DFT results

## LaCoSi2 (space group Cmcm), on the lattice of LaRhSi2
r²SCAN results
average nearest-neighbour interatomic distance: 2.559 Å
⟨d_NN⟩ (Co site, 5-fold coordination): 2.403 Å

## brookite (titanium(IV) oxide), +1.8% shear strain between [001] and [100]
RS-DDH results
calculated energy gap: 3.69 eV
experimental value: unstrained TiO2 (brookite, Pbca): band gap = 3.2 eV (direct)

## C2CuN2Se2 (space group C2/m), at 2 GPa
rVV10 results
remark: doubtful
density of electronic states g(E) within roughly 0.2 eV on either side of the Fermi level: 0.351 states/eV per atom
maximum spin magnetic moment on a single atom: 0.000 μB

## C4H12Br4FeAs (space group F-43m), +3% shear strain between [001] and [110]
rVV10 results
total magnetic moment per atom: 0.23 μ_B/atom